Computed values

Task: estimate the r2SCAN+rVV10 result for a shorted MIM structure with nickel-terminated NiAl(001) plates and a (001)-oriented P4mm PbTiO3 insulator (16 cation planes thick, ending in TiO2 below and PbO above, CsCl-type NiAl strained to fit the film, abrupt single-domain model, polarized toward the top interface, at the interface that the polarization points away from) (remark: not checked against measurements).
Answer: number of contacts per unit area between film O and electrode Ni atoms 13.3 per nm², minimum distance between O in the film and Ni in the electrode 1.87 angstrom, mean separation of film O and electrode Ni atoms in contact across the interface 1.87 angstrom, number of contacts per unit area between film Ti and electrode Ni atoms 26.6 per nm², minimum distance between Ti in the film and Ni in the electrode 2.94 angstrom and mean separation of film Ti and electrode Ni atoms in contact across the interface 2.94 angstrom

Task: estimate the HSE06 + one-dimensional multiphonon theory result for As on Ga's site in CuAu-I ordered InGaAs2 (P-4m2) (net spin 0 μB at charge +2 and 1 μB at charge +1) (remark: such values missed their lab check badly, and real capture can be far faster).
Answer: direct multiphonon electron capture cross-section at room temperature, charge state +2 9.1e-14 cm², direct multiphonon electron capture cross-section at 150 K, charge state +2 7.1e-14 cm², direct multiphonon electron capture cross-section at 450 K, charge state +2 9.1e-14 cm², direct multiphonon electron capture coefficient at room temperature for the defect in charge state +2 5.5e-06 cm³/s, thermal activation energy of σ_n near 300 K, electron capture at q = +2 0.00 eV and direct nonradiative multiphonon hole capture cross section at room temperature, initial charge state +1 3.8e-18 cm²

Task: estimate the LAK on r2SCAN geometries result for a Zn atom (bonded to 4 O; to 3 O without the defect; 3.61 Å from the defect) at an O vacancy with one H 3.7 Å away (charge -1; as H on metal; the missing O was bonded to 2 Ga and 1 Zn; the metals nearest to the vacant site are Zn at 1.4 Å, In at 1.9 Å, Zn at 2.3 Å, Ga at 3.0 Å and Zn at 3.3 Å) in a-In–Ga–Zn–O with cation ratio In:Ga:Zn = 1:1:2 (remark: such values missed their lab check; a learned potential made the glass; metals trap two of the electrons, and in HSE06 such forms are almost never as stable as charge +1).
Answer: ⁶⁷Zn quadrupole coupling constant (C_Q) 28.9 MHz

Q: What does RPBE//rev-vdW-DF2 give for Ru(C2H5)Cp(CO)2* → Ru(CH3CH)Cp(CO)2* + H* on Ru(0001) precovered with 3.1 C2H5 per nm² (1.59 nm² cell) (remark: the barrier may be too high, as the path starts above the reactants' lowest state; any barrier to entering the layer is left out)?
A: The transition-state energy relative to the gas-phase reactant is 1.06 eV.

Q: What does HSE06 on r2SCAN geometries give for an O atom (bonded to 1 In and 2 Zn; to 2 In and 2 Zn without the defect; 3.21 Å from the defect) at interstitial H (charge -1; as H on metal; nearest metals Zn at 1.6 Å, Zn at 1.9 Å, In at 2.2 Å, Zn at 3.0 Å and In at 3.4 Å) in a-In-Zn-O (cation ratio In:Zn = 1:2) (remark: such values missed their lab check; a learned potential made the glass; usually not the lowest form at this charge)?
A: The ¹⁷O QCC (C_Q) is 4.55 MHz.

Q: What does r2SCAN give for the vacancy–Zn complex (V_Al–Zn_Al) in AlN (in its lowest form at each charge) (remark: the pair may not be bound; not checked against measurements)?
A: The lowest principal value of the elastic dipole tensor for q = -2, E_F = E_VBM (positive = expansive) is -3.8 eV, the middle eigenvalue of the elastic dipole tensor, charge state -2, E_F at the valence band maximum (positive for lattice expansion) is 17.4 eV and the largest principal value of the elastic dipole tensor in charge state -2 with the Fermi level at the VBM (positive for lattice expansion) is 20.8 eV.

Q: What does r2SCAN+rVV10 + transition-state theory with a kT/h prefactor give for an unsaturated Ge bond with Ge_2Si back-bonds near the SiO2/Si0.25Ge0.75(001) interface, Si0.25Ge0.75 being strain-free (0.5 Å into the Si0.25Ge0.75 from interface 2, total charge 0, reaction: Ge• + H2O → Ge-OH + H) (remark: one path at one site in one model; the bonds that change differ from those named; the released atom ends up bonded, not free; may include a change elsewhere in the stack; not checked against measurements)?
A: The common logarithm of the zero-point-corrected back-reaction rate in s⁻¹ at 125 °C is 4.4 and the common logarithm of the zero-point-corrected back-reaction rate in s⁻¹ at 400 °C is 8.1.

Task: estimate the optB88-vdW//rev-vdW-DF2 result for CH3CH(CH3)NCCH2* dissociation to CH3C(CH3)NCCH2* and H* on NiSi(010) with mixed Ni/Si termination (indexed with b < a < c) (remark: the same calculation in rev-vdW-DF2 missed its lab check).
Answer: barrier height from the adsorbed reactant to the transition state 0.97 eV and transition-state energy relative to the gas-phase reactant -1.92 eV

Task: estimate the r2SCAN+rVV10 with HSE06 band edges result for B on Sb's site in Al2SbAs (P-4m2) (an ordered alloy) (remark: a further charge may be stable).
Answer: maximum stable charge state, q_max 0.00 e and lowest thermodynamically stable charge state -2 e

Q: What does r2SCAN on HSE06 geometries give for the Be–As complex (Be_Si–As_Si) in 4H-SiC (P63mc) (4H polytype, charge 0, spin 1/2, on the hexagonal site of Si and the quasi-cubic site of Si, about C1 symmetry, nucleus: C with 1 Be at 1.82 Å and 3 Si at 1.84 to 1.86 Å, 3.2 Å from the atom with the most spin)?
A: The site spin magnetisation (Voronoi-cell integration) is 0.057 electrons.

Task: estimate the optB86b-vdW on r2SCAN geometries result for Cr migration by the vacancy mechanism in Ni3Si (Pm-3m) (on Ni's site, paired with a vacancy of Ni, rich limits set by the pure elements or spontaneous vacancies, ignoring other compounds) (remark: the same calculation in r2SCAN missed its lab check; an upper bound; diffusion in real samples may be far faster).
Answer: Q with thermal equilibrium vacancies (Ni-rich limit) 2.48 eV and Q with thermal equilibrium vacancies (Si-rich limit) 1.88 eV

Task: estimate the r2SCAN ΔSCF result for Y on Zr's site next to interstitial H in monoclinic ZrO2 (P21/c) (charge 0, atom: Y with 7 O at 2.16 to 2.36 Å and 1 H at 2.73 Å, part of the defect) (remark: such values missed their lab check, which had only other elements).
Answer: Y 3d core-level shift with respect to Y_Zr in the -1 charge state 0.37 eV, initial-state contribution to the Y 3d core-level shift relative to substitutional Y on the Zr site in charge state -1 0.35 eV and final-state screening term in ΔE_B(Y 3d) relative to Y_Zr(q = -1) 0.02 eV

Q: What does r2SCAN give for an O atom (bonded to 2 In, 1 Ga and 1 Zn; to 2 In and 1 Ga without the defect; 2.52 Å from the defect) at an O vacancy holding one H (charge -1; as H on metal; the missing O was bonded to 2 In and 2 Zn; nearest metals Zn at 1.7 Å, In at 1.8 Å, Zn at 2.0 Å, In at 2.4 Å and In at 3.5 Å) in a-In–Ga–Zn–O with cation ratio In:Ga:Zn = 2:1:3 (remark: not checked against measurements; a learned potential made the glass; it may ionize in a larger cell; metals trap two of the electrons, and in HSE06 such forms are almost never as stable as charge +1; without the cell's charged background, about 0.2 eV higher per unit of positive charge; with the core hole its sign may differ)?
A: The initial-state O 1s core-level shift (CLS) from the mean O binding energy in the defect-free film is -0.49 eV and the ΔE_B(O 1s, initial state) with respect to the same site in the defect-free cell is -0.20 eV.

Q: What does rev-vdW-DF2 give for SiH2I2 adsorbed on Si-terminated C54-TiSi2(111) precovered with 3.7 N(CH3)2 per nm² (1.36 nm² cell) (remark: this method missed its lab check on clean surfaces; it may split as it lands; a pose with a barely broken bond is lower; an adsorbed state may be short-lived; it binds differently on the clean surface)?
A: The change in adsorption energy relative to the clean surface (positive = weaker binding) is 0.08 eV.

Q: What does r2SCAN give for an O atom (bonded to 1 In and 2 Ga; to 2 In and 2 Ga without the defect; 3.04 Å from the defect) at an O vacancy holding one H (charge -1; as H on metal; the missing O was bonded to 1 In, 1 Ga and 1 Zn; nearest metals In at 1.7 Å, Ga at 1.8 Å, Ga at 2.7 Å, Ga at 3.1 Å and In at 3.7 Å) in a-In–Ga–Zn–O with cation ratio In:Ga:Zn = 3:2:1 (remark: such values missed their lab check; a learned potential made the glass; metals trap two of the electrons, and in HSE06 such forms are almost never as stable as charge +1; includes a lasting rearrangement of the glass)?
A: The ¹⁷O QCC (C_Q) is 4.83 MHz and the quadrupole asymmetry parameter η is 0.38.

Q: What does rev-vdW-DF2 give for an ordered monolayer of the carboxylic acid C3H6O2 (R-COOH → RCOO* + H*, R = ethyl, H* on a surface anion) on unmodified GaN (10-10) surface (4.06 molecules per nm², 2 per cell)?
A: The average number of bonds to the surface is 1.5 per molecule and the mean bond length between adsorbate O and surface Ga is 1.95 angstrom.

Q: What does PBEsol on HSE06 geometries give for N on O's site next to a vacancy of Y in cubic Y2O3 (Ia-3) (charge 0, spin 1, on the Y site with 6 O at a mean 2.28 Å, about C1 symmetry, nucleus: Y with 5 O at 2.18 to 2.31 Å and 1 N at 2.75 Å, 2.75 Å from the atom with the most spin)?
A: The site spin magnetisation (Voronoi-cell integration) is 0.025 electrons.

Q: What does ωB97X-D3(BJ) give for the SnCl4 + H2O2 → Sn(OOH)Cl3 + HCl protolysis transition state in the gas phase (singlet path)?
A: The interatomic distance R(H-Cl) of the incipient bond is 1.46 angstrom and the Mayer bond order of the developing hydrogen–chlorine bond is 0.63.

Task: estimate the r2SCAN on r2SCAN+rVV10 geometries result for a C atom (bonded to 3 H and O) of intact adsorbed SiMe3(OMe) on bare Ge(100), with buckled dimers (p(2×2)) (coverage 0.78 per nm²).
Answer: atoms-in-molecules (AIM) charge on C in the ground state 0.41 e, QTAIM charge of C in the presence of the core hole, including the hole's charge -0.65 e and screening electrons gained by the adsorbate with the core hole (Bader count, which overstates charge transfer) 0.19

Task: estimate the r2SCAN with a full core hole result for an O atom (neighbours Ga at 1.84 Å (which has 4 O), Zn at 1.90 Å (3 O), Zn at 1.95 Å (4 O); 2.86 Å from the defect) at an O vacancy (charge 0; the missing O was bonded to 4 Zn; nearest metals Zn at 1.6 Å, Zn at 1.7 Å, Zn at 1.7 Å, Zn at 2.0 Å and Zn at 3.1 Å) in a-Ga-Zn-O (cation ratio Ga:Zn = 1:5) (1 eV broadening, energy scale calibrated to ZnO's measured peak) (remark: not checked against measurements; a learned potential made the glass).
Answer: X-ray absorption cross-section σ at O K-edge peak 1 of 2 1.00 Mb and σ_abs at O K-edge peak 2 of 2 0.52 Mb

Task: estimate the optB88-vdW on rev-vdW-DF2 geometries result for an ordered monolayer of the phosphonic acid C11H26NO3P (R-PO(OH)2 → RPO3H* + ½ H2, R = 11-aminoundecyl) on bare Mo(110) surface (4.09 molecules per nm², 2 per cell) (remark: not checked against measurements).
Answer: ΔE_rxn per molecule (vs uncoated surface + gas, negative if favourable) -4.18 eV

Task: estimate the r2SCAN+rVV10 result for the wurtzite polymorph of Al0.75Sc0.25N with P substituting for 4.17 of every 100 anions (stress-free, one quasi-random Al36Sc12P2N46 cell, lowest unconstrained path found for polarization reversal in 48 formula units).
Answer: saddle-point volume per cation site 23.40 Å3, axial ratio c/a of the saddle-point configuration 1.555 and theoretical band gap (at the transition state) 2.9 eV

Task: estimate the LC-ωPBE result for a Ge dangling bond back-bonded to three Si atoms near the SiO2/relaxed Si0.75Ge0.25(001) interface (0.5 Å into the Si0.75Ge0.25 from interface 2, total charge 0, reaction: Ge• + HCl → Ge-Cl + H) (remark: one path at one site in one model; the released atom ends up bonded, not free; not checked against measurements).
Answer: energy of the initial state with respect to the neutral dangling bond plus free HCl 0.19 eV, ΔE_TS vs. DB⁰ + HCl(g) 1.38 eV and E_FS relative to neutral DB + HCl(g) 0.43 eV

Task: estimate the transition-state theory on HSE06-D3(BJ)//r2SCAN+rVV10 result for the etch step CH2F2(g) → CH2F (on 1 As) + F (on 1 In) (CH2F2 breaking its C-F bond) on bare InAs(110) (1.57 nm² cell) (remark: not checked against measurements).
Answer: log10 of the forward rate per vacant site (s⁻¹) from the gas at a reactant partial pressure of 1 Torr and 25 °C -11.7, log10 of the forward rate per vacant site (s⁻¹) from the gas at a reactant partial pressure of 1 Torr and 250 °C -5.9, log10 of the forward rate per vacant site (s⁻¹) from the gas at a reactant partial pressure of 1 Torr and 600 °C -2.6, log10 of the rate constant in s⁻¹ for passage from the adsorbed state through the TS at 25 °C -6.1, log10 of the rate constant in s⁻¹ for passage from the adsorbed state through the TS at 250 °C 1.6 and log10 of the rate constant in s⁻¹ for passage from the adsorbed state through the TS at 600 °C 5.8